Calculated properties

| formula | system | theory | remark | result |
|---|---|---|---|---|
| amorphous gallium zinc oxide with an atomic Ga:Zn ratio of 1:2 | O atom (of a hydroxyl; neighbours Ga at 1.89 Å (which has 4 O), Zn at 2.03 Å (4 O); H at 0.999 Å; 1.0 Å from the defect) at interstitial H (charge +1; as a hydroxyl; nearest metals Ga at 2.4 Å, Zn at 2.4 Å, Zn at 2.5 Å, Zn at 2.9 Å and Zn at 3.0 Å) | r2SCAN with half a core hole | such values missed their lab check; a learned potential made the glass; includes a lasting rearrangement of the glass | O K-edge absorption onset shift relative to the same atom without the defect 1.28 eV; shift of the intensity-weighted mean energy of the O K-edge absorption vs. the same atom with the defect absent 1.58 eV |
| In-Ga-Zn oxide (amorphous, 3:2:1 metal atomic ratio) | O atom (neighbours Ga at 1.91 Å (which has 5 O), In at 2.06 Å (6 O), In at 2.18 Å (6 O), In at 2.32 Å (6 O); 2.36 Å from the defect) at an O vacancy (charge +2; the missing O was bonded to 3 In and 1 Zn; nearest metals In at 2.3 Å, In at 2.3 Å, Zn at 2.5 Å, In at 2.5 Å and Ga at 3.4 Å) | LAK with a full core hole on r2SCAN geometries | such values missed their lab check; a learned potential made the glass; includes a lasting rearrangement of the glass | O K-edge absorption onset shift relative to the same atom without the defect -0.07 eV; shift of the intensity-weighted mean energy of the O K-edge absorption vs. the same atom with the defect absent -0.21 eV |
| amorphous indium zinc oxide with an atomic In:Zn ratio of 2:1 | O atom (of a hydroxyl; neighbours In at 2.11 Å (which has 5 O), In at 2.28 Å (6 O); H at 0.994 Å; 0.99 Å from the defect) at interstitial H (charge +1; as a hydroxyl; nearest metals Zn at 2.5 Å, In at 2.6 Å, In at 2.6 Å, Zn at 2.7 Å and In at 2.8 Å) | r2SCAN with half a core hole | such values missed their lab check; a learned potential made the glass | O K-edge absorption onset shift relative to the same atom without the defect 2.07 eV; shift of the intensity-weighted mean energy of the O K-edge absorption vs. the same atom with the defect absent 1.51 eV |
| a-Ga₂O₃ | O atom (neighbours Ga at 1.86 Å (which has 4 O), Ga at 1.87 Å (4 O), Ga at 1.92 Å (4 O); 2.07 Å from the defect) at an O vacancy (charge +2; the missing O was bonded to 3 Ga; nearest metals Ga at 2.1 Å, Ga at 2.2 Å, Ga at 3.0 Å, Ga at 3.1 Å and Ga at 3.3 Å) | r2SCAN with half a core hole | such values missed their lab check; a learned potential made the glass | O K-edge absorption onset shift relative to the same atom without the defect 0.48 eV; shift of the intensity-weighted mean energy of the O K-edge absorption vs. the same atom with the defect absent -0.24 eV |
| amorphous gallium zinc oxide with an atomic Ga:Zn ratio of 1:1 | O atom (neighbours Ga at 1.91 Å (which has 5 O), Zn at 2.01 Å (5 O), Zn at 2.06 Å (4 O), Zn at 2.07 Å (4 O); 2.72 Å from the defect) at an O vacancy (charge 0; the missing O was bonded to 2 Ga and 1 Zn; nearest metals Ga at 1.5 Å, Ga at 1.6 Å, Zn at 2.3 Å, Zn at 3.3 Å and Ga at 3.6 Å) | LAK with a full core hole on r2SCAN geometries | such values missed their lab check; a learned potential made the glass | O K-edge absorption onset shift relative to the same atom without the defect -0.54 eV; shift of the intensity-weighted mean energy of the O K-edge absorption vs. the same atom with the defect absent -0.09 eV |
| In-Ga-Zn oxide (amorphous, 1:2:1 metal atomic ratio) | hydroxyl's O at interstitial H (charge +1) | r2SCAN with half a core hole | such values missed their lab check; a learned potential made the glass; some sites include a lasting rearrangement of the glass | O K-edge onset shift relative to the same atom without the defect, averaged over the 3 sites bonded to 2 In and 1 Zn 2.14 eV; O K-edge onset shift relative to the same atom without the defect, averaged over the 5 sites bonded to 1 In and 1 Ga 2.02 eV; ΔE_onset(O K-edge), defect minus pristine at the same atom, mean of 3 sites bonded to 1 In, 1 Ga and 1 Zn 1.99 eV; shift in the centre of gravity of the O K-edge absorption with respect to the same atom in the absence of the defect, mean across 32 sites 1.32 eV; first-moment (centroid) shift ΔE of the O K-edge absorption versus the same atom in the defect-free host, lowest of 32 sites 0.86 eV; ΔE_centroid (O K-edge XAS, same atom with defect minus without, max over 32 sites) 2.13 eV |
| amorphous In-Ga-Zn oxide (In:Ga:Zn = 1:4:1) | O atom (neighbours Ga at 1.81 Å (which has 4 O), Ga at 1.90 Å (3 O), Ga at 2.04 Å (5 O); 2.89 Å from the defect) at an O vacancy (charge 0; the missing O was bonded to 1 In and 2 Ga; nearest metals Ga at 1.3 Å, Ga at 1.6 Å, In at 2.2 Å, In at 3.4 Å and Ga at 3.4 Å) | LAK with a full core hole on r2SCAN geometries | such values missed their lab check; a learned potential made the glass | O K-edge absorption onset shift relative to the same atom without the defect -0.12 eV; shift of the intensity-weighted mean energy of the O K-edge absorption vs. the same atom with the defect absent 0.10 eV |
| amorphous InGaZnO₄ with a low mass density of 4.75 g cm⁻³ | O atom (of a hydroxyl; neighbours In at 2.13 Å (which has 5 O), In at 2.14 Å (6 O); H at 0.965 Å; 0.96 Å from the defect) at interstitial H (charge +1; as a hydroxyl; nearest metals In at 2.6 Å, In at 2.7 Å, Zn at 3.0 Å, Zn at 3.6 Å and Zn at 3.8 Å) | r2SCAN with a full core hole | such values missed their lab check; a learned potential made the glass | O K-edge absorption onset shift relative to the same atom without the defect 1.63 eV; shift of the intensity-weighted mean energy of the O K-edge absorption vs. the same atom with the defect absent 0.72 eV |
| amorphous indium gallium oxide with an atomic In:Ga ratio of 1:1 | O atom (neighbours Ga at 1.96 Å (which has 4 O), Ga at 2.00 Å (4 O), In at 2.15 Å (5 O), In at 2.23 Å (6 O); 2.98 Å from the defect) at an O vacancy (charge +2; the missing O was bonded to 1 In and 2 Ga; nearest metals In at 2.2 Å, Ga at 2.4 Å, Ga at 2.8 Å, In at 2.9 Å and In at 3.4 Å) | r2SCAN with a full core hole | such values missed their lab check; a learned potential made the glass; includes a lasting rearrangement of the glass | O K-edge absorption onset shift relative to the same atom without the defect 0.46 eV; shift of the intensity-weighted mean energy of the O K-edge absorption vs. the same atom with the defect absent 0.14 eV |
| amorphous In-Ga oxide (In:Ga = 1:5) | O atom (neighbours Ga at 1.83 Å (which has 4 O), Ga at 2.01 Å (5 O), In at 2.24 Å (5 O); 3.27 Å from the defect) at an O vacancy (charge 0; the missing O was bonded to 2 In and 2 Ga; nearest metals In at 2.0 Å, In at 2.0 Å, Ga at 2.1 Å, Ga at 2.5 Å and Ga at 3.1 Å) | r2SCAN with a full core hole | such values missed their lab check; a learned potential made the glass | O K-edge absorption onset shift relative to the same atom without the defect -0.47 eV; shift of the intensity-weighted mean energy of the O K-edge absorption vs. the same atom with the defect absent 0.14 eV |
| amorphous In-Ga oxide (In:Ga = 2:1) | O atom (neighbours Ga at 1.88 Å (which has 5 O), In at 2.07 Å (5 O), In at 2.22 Å (6 O); 3.53 Å from the defect) at an O vacancy (charge +2; the missing O was bonded to 2 In and 1 Ga; nearest metals Ga at 2.6 Å, In at 2.6 Å, In at 2.8 Å, In at 3.2 Å and In at 3.4 Å) | r2SCAN with a full core hole | such values missed their lab check; a learned potential made the glass; includes a lasting rearrangement of the glass | O K-edge absorption onset shift relative to the same atom without the defect -0.40 eV; shift of the intensity-weighted mean energy of the O K-edge absorption vs. the same atom with the defect absent -0.06 eV |
| In-Ga-Zn oxide (amorphous, 1:3:6 metal atomic ratio) | O atom (of a hydroxyl; neighbours Zn at 2.01 Å (which has 4 O), Zn at 2.01 Å (4 O), Ga at 2.03 Å (5 O); H at 0.997 Å; 1.0 Å from the defect) at interstitial H (charge +1; as a hydroxyl; nearest metals Zn at 2.3 Å, Zn at 2.4 Å, Ga at 2.5 Å, Zn at 2.6 Å and Ga at 2.7 Å) | LAK with a full core hole on r2SCAN geometries | such values missed their lab check; a learned potential made the glass | O K-edge absorption onset shift relative to the same atom without the defect 1.91 eV; shift of the intensity-weighted mean energy of the O K-edge absorption vs. the same atom with the defect absent 0.78 eV |
| In-Ga-Zn oxide (amorphous, 1:3:2 metal atomic ratio) | O atom (neighbours Ga at 1.85 Å (which has 4 O), Zn at 2.07 Å (5 O), In at 2.09 Å (5 O); 2.43 Å from the defect) at an O vacancy (charge +2; the missing O was bonded to 1 In and 2 Ga; nearest metals Ga at 2.4 Å, In at 2.5 Å, Ga at 2.5 Å, Zn at 2.9 Å and Zn at 3.3 Å) | r2SCAN with half a core hole | such values missed their lab check; a learned potential made the glass | O K-edge absorption onset shift relative to the same atom without the defect -0.99 eV; shift of the intensity-weighted mean energy of the O K-edge absorption vs. the same atom with the defect absent -0.16 eV |